DFT results

* MoO(OH)I₂* → MoO₂I₂* + H* on Mo(111): rev-vdW-DF2 zero-point energy contribution to the forward activation barrier -0.15 eV
* SiH₂CH₃ on Co/Si-terminated CoSi(100) with preadsorbed acac (2.6 nm⁻²), 1.56 nm² cell, acac: acetylacetonate: rev-vdW-DF2 (remark: this method missed its lab check on clean surfaces) formation energy relative to CH₄(g), SiH₄(g) and H₂(g) 0.21 eV
* formation of Mo(PF₃)₂* and NH₂* from Mo(NH₂)(PF₃)₂* on the Mo/N-terminated (001) facet of β-phase Mo₂N: r²SCAN+rVV10//rev-vdW-DF2 (remark: the same calculation in rev-vdW-DF2 missed its lab check) Ea from the adsorbed reactant 0.92 eV
* second transition state in the aqueous cleavage of the Si-O bond of Si(CH3)(OH)2-OSiH3 (a cluster model of a low-k organosilicate) by F⁻, 4 further explicit waters, etchant at 1 mol/L, associative path; at this point: Si-O breaks: B3LYP-D4/C-PCM Si-O bond distance (bond to the leaving group) 2.300 angstrom, absolute value of the imaginary frequency 173 1/cm
* cubic GaAs, Vac_Ga–Be_Ga, total magnetic moment 2 μB for q = -2 and 1 μB for q = -3: r2SCAN (remark: the pair isn't bound at some charges; such values missed their lab check) E_rel (q = -2, from the q = -3 geometry) 0.08 eV, electron–phonon coupling strength (Huang–Rhys factor) in charge state -2, from the geometry of charge state -3 5.8, effective harmonic phonon energy of the q = -2 potential energy curve in the -2/-3 configuration coordinate diagram 12 meV, E_rel (q = -3, from the q = -2 geometry) 0.11 eV, electron–phonon coupling strength (Huang–Rhys factor) in charge state -3, from the geometry of charge state -2 7.1, effective harmonic phonon energy of the q = -3 potential energy curve in the -2/-3 configuration coordinate diagram 14 meV
* Ti_i in amorphous Si₄O₅N₂, EF = E_CBM − Eg/2: HSE06 on r²SCAN geometries (remark: not checked against measurements; a learned potential made the glass; no lower charge was tried) most stable charge state 0.00 e
* zinc-blende BP, H_P, net charge -1 e, 1 unpaired e⁻, H relaxed away from the ideal site, free-carrier scattering not included: r²SCAN + T-matrix and Boltzmann transport (remark: this method missed its lab check on dopants that give free carriers; leaves out scattering by the defect's spin or reorientation) number density of defects degrading the 300 K lattice thermal conductivity by 10% 3e+18 per cm³, number density of defects degrading the 300 K lattice thermal conductivity by 50% 4e+19 per cm³
* ordered Hf₀.₅Zr₀.₅O₂ (Pc, #7), W_Hf–Al_Zr, polar orthorhombic phase, Hf and Zr in alternate (001) planes, charge -2, spin 3/2, about C1 symmetry, nucleus: Hf with 7 O at 2.05 to 2.23 Å, 3.44 Å from the atom with the most spin: HSE06 (remark: hardly checked against measurements for such a metal; the isotropic part lacks core polarization) ¹⁷⁷Hf isotropic hyperfine parameter a_iso 5.45 MHz, ¹⁷⁷Hf dipolar HFC A_dip (A∥ = A_iso + 2A_dip) 0.23 MHz
* Co(0001) with 1.2×10¹⁴ F/cm² on its terrace, etch step *CoF + *F → CoF2(g) (the Co is an adatom, and takes F from the terrace), 0.84 nm² surface cell: transition-state theory on rev-vdW-DF2//r²SCAN+rVV10 (remark: not checked against measurements; the products lie above the transition state) log10(k/s⁻¹) from the start of the reaction path at 25 °C 6.3, log10(k/s⁻¹) from the start of the reaction path at 250 °C 9.1, log10(k/s⁻¹) from the start of the reaction path at 600 °C 10.7
* an extra Cl atom in amorphous Al60Ti40, in one cell, at the most stable site, with nearby atoms Ti 2.31, Ti 2.36, Ti 2.40, Ti 2.43, Al 2.57 Å away, without zero-point energy: r2SCAN (remark: not checked against measurements; the glass itself settled at a site, which makes this unsure; a most stable site has a host atom moved to another place, and a lower one may have been missed; a learned potential made the glass) absorption energy per atom at the most stable site relative to Cl₂ gas -0.87 eV
* gas-phase dissociative electron attachment e⁻ + ZrH(iPr)3 → Zr(iPr)3 + H⁻: r²SCAN-D4//ωB97X-D3(BJ) (remark: not checked against measurements) minimum energy thermochemically required for the reaction at 0 K 2.49 eV
* hydroxylated monoclinic HfO2(-111), with 2.3 terminal OH and 2.3 bridging OH per nm², band of the antisymmetric Mo-O stretch of O bonded to Hf and Mo (one mode per cell) at the reacting site after the step O-MoO2Cl* + H2O → O-MoO2(OH)* + HCl (earlier: MoO2Cl2 binds at O-H and loses Cl as HCl), 1.3 nm² cell: PBEsol (remark: such values missed their lab check in r2SCAN+rVV10; the product may have lower forms) harmonic frequency ω 782 1/cm
* Mg-for-Hf substitution in a monoclinic HfO₂(010) stack with Mo(110) electrodes on both sides, interface 1, 2.8 Å from the electrode's outermost plane, site bonded to 1 Mo and 5 O, 9.4×10¹³ /cm²: LAK (remark: one site in one model; includes another atom's leaving its site) number of electrons donated to the metal gate by the defect, Bader partitioning -0.73, Bader charge of the Mg atom 1.72 e
* amorphous ternary oxide containing gallium and zinc in a mole ratio of 1 to 5, Zn atom (bonded to 4 O; 2.86 Å from the defect) at interstitial H (charge +1; as a hydroxyl; nearest metals Zn at 2.4 Å, Zn at 2.5 Å, Zn at 2.6 Å, Zn at 2.8 Å and Zn at 2.8 Å): r2SCAN (remark: such values missed their lab check; a learned potential made the glass) C_Q(⁶⁷Zn) 8.3 MHz, EFG asymmetry parameter η 0.49
* RhAl (Pm-3m, #221), Co diffusion by exchange with a vacancy, on the Rh sublattice, in a pair with one Rh vacancy: r2SCAN (remark: not checked against measurements) solute–vacancy binding energy (positive = attractive) -0.02 eV
* a-InGaZnO (In:Ga:Zn = 1:2:1), Ga atom (neighbours O at 1.84, 1.85 and 1.86 Å; H at 1.62 Å; nearest metal Zn at 3.00 Å; 1.62 Å from the defect) at an O vacancy holding two H (charge +2; as one H on metal and a hydroxyl; the missing O was bonded to 2 Ga and 1 Zn; nearest metals Ga at 1.7 Å, Zn at 2.1 Å, Ga at 2.9 Å, Ga at 3.1 Å and Zn at 3.3 Å): r2SCAN (remark: not checked against measurements; a learned potential made the glass; includes a lasting rearrangement of the glass; without the cell's charged background, about 0.2 eV higher per unit of positive charge; with the core hole its sign may differ) initial-state Ga 1s core-level shift (CLS) from the mean Ga binding energy in the defect-free film 0.19 eV, initial-state Ga 1s core-level shift (CLS) from the same atom's binding energy in the pristine structure 0.30 eV
* (Lu, Ta) co-doped rutile TiO₂ with 1 Lu and 1 Ta on Ti sites in 16 formula units, stress-free Cm structure, most stable atomic arrangement found, ideal rutile cell setting (a ≤ b): LDA (remark: not checked against measurements; the rutile cell can't hold a distortion that may lower it) a 4.583 angstrom, unit-cell dimension b 4.583 angstrom, c 2.954 angstrom, V/Z 31.03 Å³, largest absolute difference between a cell angle and 90° 0.3 degrees
* a single Ti adatom on bare TiN(111), ending in Ti: rev-vdW-DF2 shortest distance to an Ti atom at the transition state of the lowest-barrier hop 2.64 angstrom, hTS of the easiest hop (zero at the clean surface's outermost atom) 2.06 angstrom, atoms-in-molecules (AIM) charge at the saddle point of the minimum-barrier hop 0.03 e, abs(μ_spin) on the adatom (Hirshfeld, easiest-hop saddle) 1.70 μB
* pristine W(110), Si atom (bonded to 4 W of the surface) of reacted SiI4 (split into Si (on W) and 4 × I (on W)), adsorbate coverage of 0.88 per nm²: r²SCAN on r²SCAN+rVV10 geometries (remark: other products may be lower) ground-state q_Bader(Si) -0.24 e, Bader atomic charge q(Si) in the core-hole final state, hole charge counted -0.80 e, change in adsorbate Bader electron population from the ground state to the core-hole state (overestimates electron transfer) 1.54
* Zn-on-Al substitutional defect near the amorphous Al₂O₃/amorphous InGa₃Zn₂O₈ heterointerface, 2.0 Å from interface 2 in a-Al₂O₃, coordinated by 4 O: HSE06 (remark: one site in one model; a metastable level; this method missed its lab check) thermodynamic charge-state transition energy (0/-1) measured from the valence band top of amorphous InGa₃Zn₂O₈ 1.54 eV, trap level (0/-1) below EC of a-InGa₃Zn₂O₈ 1.32 eV, thermodynamic charge-state transition energy (0/-1) measured from the valence band top of amorphous Al₂O₃ 1.20 eV, trap level (0/-1) below EC of a-Al₂O₃ 4.23 eV
* Sn at the coincidence interface of Mo(110) with Ti(0001), one solute atom per 1.05 nm², matched at 15:14 surface cells, rotated by 0.4°, Ti strained by 1.4% and -0.6%: r2SCAN (remark: not checked against measurements; an idealized interface, with no sites tried inside the Ti; the partner has distorted; a lower, rearranged form isn't counted) segregation energy at the preferred site with respect to the substitutional position in bulk Mo (negative = exothermic) -0.64 eV
* the reaction CH2CCHCHCHCHCC* → CCHCHCHCHCC* + CH2* on Al/Cu-terminated θ-CuAl2(101): harmonic transition-state theory on r²SCAN+rVV10//rev-vdW-DF2 (remark: the same calculation in rev-vdW-DF2 missed its lab check on barriers; a much lower path may exist) log10 k_fwd (s⁻¹) at 200 °C -2.4, log10 k_fwd (s⁻¹) at 300 °C 0.6, log10 k_fwd (s⁻¹) at 400 °C 2.7, log10 of the reverse rate constant in s⁻¹ at 300 °C, per site at unit coverages 5.4
* amorphous ZnSnO₃ network, reaction Zn-O + NH3 → Zn-NH2 + H-O of one molecule with one Zn-O bond, at one 1.96 Å bond picked for a low product, with the attacked Zn bonded to 4 O, and the leaving O to 3 Zn and 1 Sn at angles of 98°, 109° and 148° to the bond: transition-state theory on r²SCAN+rVV10 (remark: not checked against measurements; a learned potential made the glass; other bonds change too; the search is unsure in glasses with a metal; includes the molecule's move from another atom, where it may react more easily; the attacked bond doesn't fully break; no tunnelling or back reaction) log₁₀ of the elementary-step rate constant in s⁻¹ once the molecule has reached the bond, at 400 °C 5.1, log₁₀ of the elementary-step rate constant in s⁻¹ once the molecule has reached the bond, at 900 °C 8.3
* H adatom on Si-terminated Mo₃Si(110) at an Si precoverage of 14.8 nm⁻², surface cell area 1.35 nm²: rev-vdW-DF2 (remark: the surface itself rearranges; the layer has a lower arrangement that the search missed) q_Bader(ads) -0.62 e, adsorption-induced work function change -0.16 eV, ω_max of the adsorbate (harmonic) 2052 1/cm